Calculated properties

Sr2Ir4GeSb3 in P-4m2, neutral Sb vacancy defect (4-fold site), simulation box of 30 atoms by r2SCAN meta-GGA → mean outward relaxation of the nearest neighbours around the defect -0.777 Å, maximum host-atom displacement 0.779 Å
Sr3Ag2In9 in C2/m, neutral In-on-Sr antisite (17-fold site), simulation box of 28 atoms by r2SCAN meta-GGA → mean outward relaxation of the nearest neighbours around the defect -0.025 Å, maximum host-atom displacement 0.132 Å
VTa2NbC4 in I-4m2, neutral V-on-Ta antisite (site 1 of 2), 32-atom cell by r2SCAN meta-GGA → mean outward relaxation of the nearest neighbours around the defect -0.032 Å, maximum host-atom displacement 0.157 Å
K2FeGeTe4 in I-42m, neutral Fe vacancy defect, simulation box of 32 atoms by r2SCAN meta-GGA → mean outward relaxation of the nearest neighbours around the defect 0.444 Å, maximum host-atom displacement 0.496 Å
Sc2AuGa3 in P3m1, neutral Au vacancy defect, simulation box of 36 atoms by r2SCAN meta-GGA → mean outward relaxation of the nearest neighbours around the defect -0.081 Å, maximum host-atom displacement 0.162 Å
SrGe2 in Pnma, neutral Sr vacancy defect (11-fold site), simulation box of 24 atoms by HSE06 hybrid DFT → mean outward relaxation of the nearest neighbours around the defect -0.050 Å, maximum host-atom displacement 0.854 Å
CaPtCuGa2 in I-4m2, neutral Cu vacancy, 25-atom cell by r2SCAN meta-GGA → mean outward relaxation of the nearest neighbours around the defect -0.216 Å, maximum host-atom displacement 0.364 Å
Nb15In in Pm-3m, neutral Nb vacancy (site 2 of 4), 32-atom cell by r2SCAN meta-GGA → mean outward relaxation of the nearest neighbours around the defect -0.113 Å, maximum host-atom displacement 0.129 Å